Ba2TiO4 (space group P21/c), Rh substituting for Ti, 1 in 4 by HSE06 (remark: doubtful) -> theoretical largest energy gap near the Fermi level 2.093 eV
Cu2ZnSiSe3Te (space group Cm), Cu-site Mg, 1/8 substitution by r2SCAN -> theoretical largest energy gap near the Fermi level 0.551 eV, theoretical E_LUMO − E_HOMO 0.000 eV
Cs2SrMgBi2 (space group P-4m2) by r²SCAN+rVV10 -> theoretical largest energy gap near the Fermi level 0.982 eV, theoretical E_LUMO − E_HOMO 0.982 eV
ordered GaP0.625Sb0.375 (space group Pm) by HSE03+SOC -> theoretical largest energy gap near the Fermi level 0.372 eV, theoretical E_LUMO − E_HOMO 0.372 eV
BaSc2HfO6 (barium scandium hafnium oxide) (space group Pmc21) by vdW-DF3-opt2 -> theoretical largest energy gap near the Fermi level 3.563 eV, theoretical E_LUMO − E_HOMO 3.563 eV
TlAt (space group Fm-3m), neutral vacant At site, 32-atom simulation cell by HSE06 (remark: doubtful) -> theoretical largest energy gap near the Fermi level 1.931 eV
InGaSe2 (space group Pmm2), Cd substituting for Ga (site 2 of 2), 1 in 8 by HSE06+D3(BJ) -> theoretical largest energy gap near the Fermi level 0.951 eV, theoretical E_LUMO − E_HOMO 0.000 eV
In2GaAl2N5 (space group I-4m2), neutral Ga-on-Al antisite, 50-atom cell by r2SCAN -> theoretical largest energy gap near the Fermi level 1.321 eV, theoretical E_LUMO − E_HOMO 1.321 eV